DFT results

According to HISS, N incorporated on the O sublattice adjacent to H at an interstitial site in bixbyite In₂O₃ (spin state with total moment 0 μB for defect charge +2 and 1 μB for defect charge +1, metastable form of the defect at charge +2) (remark: one charge is never the lowest (negative U); a lower electronic state was found; one vibration describes it poorly; such barriers missed their lab check, and real ones can be far lower) has a classical barrier to electron trapping by the defect in charge state +2, from configuration-coordinate curves of 0.49 eV. According to r2SCAN, Se incorporated on the As sublattice adjacent to an As-site vacancy in ZB GaAs (net magnetization 0 μB (q = +2), 1 μB (q = +1)) (remark: one charge is never the lowest (negative U); the pair isn't bound at some charges; the carrier changes its orbital on the way; one vibration describes it poorly; from an extrapolated curve; such barriers missed their lab check, and real ones can be far lower) has a classical barrier to electron trapping by the defect in charge state +2, from configuration-coordinate curves of 0.00 eV. At the HISS level, the O self-interstitial in β-Ga₂O₃ in C2/m (spin state with total moment 1 μB for defect charge -1 and 0 μB for defect charge -2, metastable form of the defect at charge -2) (remark: one charge is never the lowest (negative U); one vibration describes it poorly; the host also self-traps holes; from an extrapolated curve; such barriers missed their lab check, and real ones can be far lower) shows a classical hole capture barrier at charge -2 from the configuration coordinate diagram of 0.61 eV. According to HSE06, Y incorporated on the Hf sublattice adjacent to H at an interstitial site in baddeleyite-type HfO₂ (spin state with total moment 1 μB for defect charge -1 and 0 μB for defect charge -2, metastable form of the defect at charge -1) (remark: one charge is never the lowest (negative U); the pair isn't bound at some charges; such barriers missed their lab check, and real ones can be far lower) has a classical barrier to electron trapping by the defect in charge state -1, from configuration-coordinate curves of 0.12 eV and a Marcus-theory energy barrier to electron capture, initial charge -1 of 0.15 eV. According to r2SCAN, Al incorporated on the C sublattice in 4H-SiC (at the h site of C, total magnetic moment 1 μ_B for q = 0 and 0 μ_B for q = -1, metastable configuration for q = -1) (remark: the same atoms are lower as another defect; such barriers missed their lab check, and real ones can be far lower) has a classical barrier to electron trapping by the defect in charge state 0, from configuration-coordinate curves of 0.43 eV, a Marcus-theory energy barrier to electron capture, initial charge 0 of 0.43 eV and a Marcus barrier height for hole trapping at the defect with charge -1 of 1.08 eV.